DFT results

formula & case & theory & remark & result \\
\hline
nickel at the coincidence-lattice interface of molybdenum (110) with the tantalum-terminated (0001) face of WC-type TaN & one impurity atom per 1.05 nm², near-coincidence match of 15:14 surface cells, in-plane rotation 0.4°, misfit accommodated by straining TaN 1.4% and -0.7% & r2SCAN & this method missed its lab check; an idealized interface, with no sites tried inside the TaN; the host has moments that may be an artifact & Rice-Wang change in cleavage work per impurity atom (negative when embrittling), impurity left on the Mo side of the cleaved interface -0.33 eV; segregation-induced change in ideal work of fracture per unit area, solute ending up on the Mo fracture surface -0.05 J m⁻² \\
Cr at the Σ13 (510)[001] symmetric tilt grain boundary in bcc Mo & solute coverage of one atom per 0.76 nm² & RPBE & only its sign in r2SCAN was checked against measurements & Rice-Wang embrittlement energy per solute atom, signed negative for embrittlers and positive for cohesion enhancers, solute not redistributed after cleavage 0.09 eV \\
Nb at the (21$\bar{3}$1) TB in hcp Ru & solute coverage of one atom per 0.93 nm² & r2SCAN & only its sign was checked against measurements; the host has moments that may be an artifact & free-surface minus interface segregation energy per solute atom (Rice-Wang, negative = embrittling), with the most stable site on either fracture surface -0.04 eV; W$_{sep}$(segregated) − W$_{sep}$(clean), solute at the lowest-energy site on either fracture surface -0.01 J m⁻² \\
argon at the Σ13 (320)[001] symmetric tilt boundary of face-centered cubic Cu & solute coverage of one atom per 0.69 nm² & PBEsol & only its sign in r2SCAN was checked against measurements & Rice-Wang embrittlement energy per solute atom, signed negative for embrittlers and positive for cohesion enhancers, solute not redistributed after cleavage -4.06 eV \\
Co on the Si site at the (101) twin boundary in MnP-type NiSi & solute coverage of one atom per 1.01 nm² & r2SCAN & not checked against measurements; the fracture surfaces are metastable & Rice-Wang embrittlement energy per solute atom, signed negative for embrittlers and positive for cohesion enhancers, solute not redistributed after cleavage -0.25 eV; Δ(2γ_int), solute left at its as-cleaved site -0.04 J m⁻²; E$_{seg}$^FS (substitutional in bulk NiSi → as-cleaved surface site, negative = bound) -0.32 eV \\
Mg replacing Si at the (113) twin boundary in C54-phase TiSi$_2$ & Γ = 1/0.72 atoms/nm², orthorhombic axes labelled so that a < b < c & r2SCAN & not checked against measurements; the fracture surfaces are metastable & Rice-Wang embrittlement energy per solute atom, signed negative for embrittlers and positive for cohesion enhancers, solute not redistributed after cleavage -0.30 eV; Δ(2γ_int), solute left at its as-cleaved site -0.07 J m⁻²; E$_{seg}$^FS (substitutional in bulk TiSi$_2$ → as-cleaved surface site, negative = bound) -1.92 eV \\
Nb impurity at the coincidence-matched Mo(110)/bilayer-graphene heterointerface & one solute atom in 1.12 nm², cells matched 16:22 at the surfaces, in-plane twist 6.2°, graphene strains -0.1% and -2.6% & r²SCAN+rVV10 & the same calculation in r2SCAN missed its lab check; an idealized interface, with no sites tried inside the graphene & Rice-Wang strengthening energy η per solute atom (η < 0 for embrittlement, solute on the graphene side after separation) 6.52 eV; change in the ideal work of separation per unit area, solute on the graphene side of the fracture 0.93 J m⁻² \\
Ru substituting for Si at the coincidence interface of Si-terminated CoSi2(111) with Ru(0001) & A = 0.86 nm² per solute, coincidence lattice of 7:13 surface meshes, azimuthal rotation 5.2°, Ru strained by 2% and 2% & PBEsol & the same calculation in r2SCAN missed its lab check; an idealized interface, with no sites tried inside the Ru; the conductor would break within itself first & Rice-Wang ΔW$_{sep}$ per solute, solute retained on the cleaved CoSi$_2$ surface (< 0 embrittling) -0.61 eV \\
Ru on the Co site at the CSL interface between Si-terminated CoSi$_2$(111) and N-terminated TaN(0001) in the WC structure & one impurity atom per 0.86 nm², near-coincidence match of 7:12 surface cells, in-plane rotation 10.9°, misfit accommodated by straining TaN -2.2% and -2.2% & RPBE & the same calculation in r2SCAN missed its lab check; an idealized interface, with no sites tried inside the TaN; a lower structure may exist; the clean interface may be only metastable; the conductor would break within itself first; the fracture surfaces are metastable & Rice-Wang ΔW$_{sep}$ per solute, solute retained on the cleaved CoSi$_2$ surface (< 0 embrittling) 0.60 eV \\
Mo substituting for Al at the Σ3 (111)[1$\bar{1}$0] symmetric tilt grain boundary in IrAl with the CsCl structure & solute coverage of one atom per 0.62 nm² & r2SCAN & not checked against measurements; the fracture surfaces are metastable & Rice-Wang embrittlement energy per solute atom, signed negative for embrittlers and positive for cohesion enhancers, solute not redistributed after cleavage 1.48 eV; Δ(2γ_int), solute left at its as-cleaved site 0.38 J m⁻²; E$_{seg}$^FS (substitutional in bulk IrAl → as-cleaved surface site, negative = bound) -0.89 eV \\
F at the Σ13 (510)[001] symmetric tilt grain boundary in bcc W & solute coverage of one atom per 0.77 nm² & RPBE & only its sign in r2SCAN was checked against measurements; the fracture surfaces are metastable & Rice-Wang embrittlement energy per solute atom, signed negative for embrittlers and positive for cohesion enhancers, solute not redistributed after cleavage -3.33 eV \\
Ni at the Mo(110)/Si-terminated 3C-SiC(111) coincidence interface & one impurity atom per 0.84 nm², near-coincidence match of 6:5 surface cells, in-plane rotation 19.5°, misfit accommodated by straining SiC 2.3% and 0.2% & r2SCAN & this method missed its lab check; an idealized interface, with no sites tried inside the SiC; includes a transfer of charge that parted faces wouldn't have & Rice-Wang ΔW$_{sep}$ per solute, solute retained on the cleaved SiC surface (< 0 embrittling) 0.11 eV; solute effect on work of separation, ΔW$_{sep}$ per unit area, solute on the SiC cleavage surface 0.02 J m⁻² \\